Calculated properties

When Au4Ba2GaZn3 (space group P-4m2) is calculated with mBEEF, the DOS near EF (about ±0.2 eV) is 0.398 states/eV per atom.
We ran r2SCAN+D3(BJ) on Si4GeSn3 (space group P3m1) (+0.8% biaxial strain in the (0001) plane) and found that its DOS near EF (about ±0.2 eV) is 0.020 states/eV per atom, its E_strain is 1.556 meV atom⁻¹ and its ⟨σ∥⟩ (tension positive) is 1.222 GPa.
We ran GGA-PBEsol on CoFe3Mn3Pt (space group P4mm) (-0.75% biaxial strain in the (001) plane) (remark: doubtful) and found that its DOS near EF (about ±0.2 eV) is 1.184 states/eV per atom, its spin polarization ratio near the Fermi energy is 6.20 %, its maximum local spin moment is 1.787 μ_B, its E_strain is 1.384 meV atom⁻¹ and its ⟨σ∥⟩ (tension positive) is -2.863 GPa.
When Au4Cd3Hf2 (space group P-3m1) is calculated with SOGGA, the DOS near EF (about ±0.2 eV) is 0.404 states/eV per atom.
We ran vdW-DF3-opt2 on HfSi4Ti2W (space group Pmm2) (at 6 GPa) and found that its DOS near EF (about ±0.2 eV) is 0.462 states/eV per atom.
We ran r²SCAN on Mg2O3Pd (space group Immm) and found that its DOS near EF (about ±0.2 eV) is 0.580 states/eV per atom.
We ran GGA-PBEsol on GeMoSi3W (space group P4mm) (+1.5% biaxial strain in the (001) plane) and found that its DOS near EF (about ±0.2 eV) is 0.099 states/eV per atom, its E_strain is 9.084 meV atom⁻¹ and its ⟨σ∥⟩ (tension positive) is 6.979 GPa.
We ran DFT-LDA on MoSe2Te2Ti (space group P3m1) (remark: doubtful: the average over energy may be far from the value at the Fermi level itself, and can even change the other way) and found that its DOS near EF (about ±0.2 eV) is 0.374 states/eV per atom.
When InPdSb4 (space group P4/mmm) is calculated with TM, the DOS near EF (about ±0.2 eV) is 0.443 states/eV per atom.
When CoFe2Ni3Re4 (space group P4mm) is calculated with r²SCAN, the DOS near EF (about ±0.2 eV) is 0.758 states/eV per atom, the spin polarization ratio near the Fermi energy is 4.47 % and the maximum local spin moment is 2.667 μ_B.
When Nb4Al3Mo2 (space group P-3m1) is calculated with r²SCAN, the DOS near EF (about ±0.2 eV) is 0.752 states/eV per atom.
We ran r2SCAN+D3(BJ) on hafnium ditelluride (space group P6_3mc) and found that its DOS near EF (about ±0.2 eV) is 0.190 states/eV per atom.
When trititanium aluminide (space group Pm-3n) (on the lattice of V3Al) is calculated with DFT-LDA, the DOS near EF (about ±0.2 eV) is 1.159 states/eV per atom.
We ran PBEsol+SOC on Al2Ir3Mn (space group P-3m1) (at 15 GPa) and found that its DOS near EF (about ±0.2 eV) is 0.346 states/eV per atom, its maximum local spin moment is 3.287 μ_B and its max. abs. orbital moment on a single atom is 0.077 μ_B.
We ran HSE on AlCd4GaPd2 (space group P-6m2) (+1.2% biaxial strain in the (0001) plane) and found that its DOS near EF (about ±0.2 eV) is 0.197 states/eV per atom.
When SmIr3B (space group Pm-3m) is calculated with PBEsol+SOC, the DOS near EF (about ±0.2 eV) is 2.139 states/eV per atom, the maximum local spin moment is 5.093 μ_B and the max. abs. orbital moment on a single atom is 2.027 μ_B.
We ran GGA-PBEsol on RhAl2Cu2 (space group P4/m) (-0.5% biaxial strain in the (001) plane) and found that its DOS near EF (about ±0.2 eV) is 0.409 states/eV per atom.
We ran r²SCAN on rutile vanadium dioxide (space group P4_2/mnm) (+2.25% shear strain between [110] and [001]) and found that its DOS near EF (about ±0.2 eV) is 0.458 states/eV per atom, its spin polarization ratio near the Fermi energy is 100 %, its maximum local spin moment is 0.961 μ_B, its E_strain is 2.031 meV atom⁻¹ and its shear stress is 2.932 GPa.
When Co2Ge2U (space group I4/mmm) (+2.4% biaxial strain in the (001) plane, other dimensions held) is calculated with OFR2 (remark: doubtful: the run may have ended in a false, metastable or unconverged electronic or spin state), the DOS near EF (about ±0.2 eV) is 0.799 states/eV per atom, the spin polarization ratio near the Fermi energy is 16.60 % and the maximum local spin moment is 2.096 μ_B.
When Mo3Nb4Ni2 (space group P-3m1) is calculated with HISS, the DOS near EF (about ±0.2 eV) is 0.582 states/eV per atom.
We ran PBEsol+SOC on Hf3Pt (space group Pm-3n) and found that its DOS near EF (about ±0.2 eV) is 1.107 states/eV per atom.
We ran LDA+SOC on Mo2NbW4 (space group Cm) and found that its DOS near EF (about ±0.2 eV) is 0.451 states/eV per atom.
When HfAuCu4 (space group F-43m) is calculated with GGA-PBEsol, the DOS near EF (about ±0.2 eV) is 0.527 states/eV per atom.
When Ag3BiSe4 (space group I-42m) (+2.4% biaxial strain in the (001) plane) is calculated with DFT-LDA, the DOS near EF (about ±0.2 eV) is 0.586 states/eV per atom.
We ran TM on PSeV (space group Immm) and found that its DOS near EF (about ±0.2 eV) is 0.579 states/eV per atom, its spin polarization ratio near the Fermi energy is 29.18 % and its maximum local spin moment is 0.661 μ_B.
We ran r²SCAN on RhSi2Zn (space group P4/nmm) (+3% uniaxial strain along [010]) and found that its DOS near EF (about ±0.2 eV) is 0.283 states/eV per atom, its E_strain is 4.420 meV atom⁻¹ and its tension-positive uniaxial stress is 2.924 GPa.
Experiment gives InP (F-43m) at ambient pressure a shear modulus of 34 GPa and a Young's modulus of 89 GPa. We ran r²SCAN on NaCl-type indium phosphide (at 1 GPa) and found that its DOS near EF (about ±0.2 eV) is 0.496 states/eV per atom, its average band velocity magnitude at EF is 7.133 10⁵ m/s, its Hill shear modulus is 42.73 GPa, its Young's modulus (Voigt–Reuss–Hill average) is 110.6 GPa, its C11 is 168.8 GPa and its C12 is 49.84 GPa.
When Ag6As2Sr (space group P4/mmm) (at 12 GPa) is calculated with TPSS, the DOS near EF (about ±0.2 eV) is 0.345 states/eV per atom.
We ran GAM on Sc4SnTe3 (space group Pm-3m) (on the lattice of Sc4GeTe3) and found that its DOS near EF (about ±0.2 eV) is 0.512 states/eV per atom, its Hill shear modulus is 26.14 GPa, its Young's modulus (Voigt–Reuss–Hill average) is 69.14 GPa, its C11 is 155.7 GPa, its C12 is 19.54 GPa and its C44 is 11.97 GPa.
We ran r2SCAN+rVV10+SOC on Ag2Al6CoRu (space group P3m1) and found that its DOS near EF (about ±0.2 eV) is 0.336 states/eV per atom.
We ran mBEEF on HfInS2 (space group R-3m) and found that its DOS near EF (about ±0.2 eV) is 0.402 states/eV per atom and its average band velocity magnitude at EF is 6.138 10⁵ m/s.
When AgPt2Ru3 (space group Cm) is calculated with DFT-LDA, the DOS near EF (about ±0.2 eV) is 1.136 states/eV per atom.